PET-MAD-S 1.6+D3(BJ) (machine-learned potential) predicts that a 2D sheet of MgAu₂F₈ (C2/m) (N = 2 layers) has a cleavage energy Ecl of 0.43 J/m2.
HSE06 gives Ge_As in MnPd₅As (P4/mmm) (1/4 substitution) a substitution energy of 0.02 eV.